Simulation summary

## cesium magnesium triiodide (10-10) (space group P6_3/mmc), 14.1 Å film
sX-LDA results
computed energy gap: 3.8 eV
measured: bulk CsMgI3 (CsNiCl3 type, P63/mmc): band gap 4.8 eV (approximate value)

## YScAgCu (110) (space group F-43m), 7.2 Å film
HSE12 results
vacuum work function: 3.3 eV

## Mn27Co2 (space group Cm), close pair
DFT-r2SCAN results
remark: doubtful
mean density of states in a window of roughly ±0.4 eV centred on EF: 0.769 states/eV per atom
degree of spin polarisation around EF: -3.90 %
total magnetic moment per cell: 29.06 μB
largest local magnetic moment (spin contribution): 3.896 μB
pair binding energy (negative = bound): -1.545 eV

## Ti2VSi2Ge (space group Cmmm)
DFT-r2SCAN results
volume: 14 Å3/atom